* AgCa(100) surface in Cmcm, #63, slab thickness = 8.2 Å: PET-OMat-S (machine-learned potential) surface energy 0.58 J/m2